[HSEsol+SOC] ScPtAg(001) surface [P4/nmm], film 8.7 angstroms in thickness: density of states within about 0.2 eV of the Fermi energy = 0.559 states/eV per atom
[r2SCAN meta-GGA] V8Cr [I4/mmm], (100) surface, 13.3 Å film: density of states within about 0.2 eV of the Fermi energy = 1.156 states/eV per atom
[MS-B86bl] ZrCuGa [F-43m]: density of states within about 0.2 eV of the Fermi energy = 0.090 states/eV per atom
[DFT (PBEsol)] Pd8Te, (110)-oriented slab, approximately 12 Å thick, with Pt on the outermost Pd sites: density of states within about 0.2 eV of the Fermi energy = 1.140 states/eV per atom